Computed values

[r2SCAN] Cu on GaSb(110): specific interface energy γi = 0.858 J m-2
[r2SCAN] TiGe2/InGaAs2(001): specific interface energy γi = 0.994 J m-2